formula, space group, case, functional, remark, result
tetragonal Pd5GaAs, "P4/mmm, no. 123", geometry optimized at the r²SCAN level, HSE06 + Boltzmann transport with a constant mean free path, the same calculation in r2SCAN missed its lab check, "ordinary RH at 295 K (H ∥ a, low-field limit, negative if electron-like) 3.07 ×10⁻¹⁰ m³/C; 295 K low-field ordinary Hall coefficient (B along c, electrons negative, holes positive) 0.144 ×10⁻¹⁰ m³/C; ordinary Hall coefficient R0 in the weak-field limit at 295 K, averaged over directions (negative for electron-like carriers) 2.10 ×10⁻¹⁰ m³/C"
tetragonal CaCu2Si2, "I4/mmm, no. 139", geometry optimized at the r²SCAN level, HSE06 + Boltzmann transport with a constant relaxation time, the same calculation in r2SCAN missed its lab check on Hall coefficients for a constant mean free path, "ordinary RH at 295 K (H ∥ a, low-field limit, negative if electron-like) 0.055 ×10⁻¹⁰ m³/C; 295 K low-field ordinary Hall coefficient (B along c, electrons negative, holes positive) -0.534 ×10⁻¹⁰ m³/C; ordinary Hall coefficient R0 in the weak-field limit at 295 K, averaged over directions (negative for electron-like carriers) -0.141 ×10⁻¹⁰ m³/C"
CsCl-type YAu, -, geometry optimized at the r²SCAN level, LAK + Boltzmann transport with a constant mean free path, the same calculation in r2SCAN missed its lab check, low-field Hall coefficient R0 at T = 295 K 0.502 ×10⁻¹⁰ m³/C
θ-CuAl2, -, geometry optimized at the r²SCAN level, LAK + Boltzmann transport with a constant mean free path, the same calculation in r2SCAN missed its lab check; a component's sign depends on the scattering that is assumed, "ordinary RH at 295 K (H ∥ a, low-field limit, negative if electron-like) 0.960 ×10⁻¹⁰ m³/C; 295 K low-field ordinary Hall coefficient (B along c, electrons negative, holes positive) 0.109 ×10⁻¹⁰ m³/C; ordinary Hall coefficient R0 in the weak-field limit at 295 K, averaged over directions (negative for electron-like carriers) 0.677 ×10⁻¹⁰ m³/C"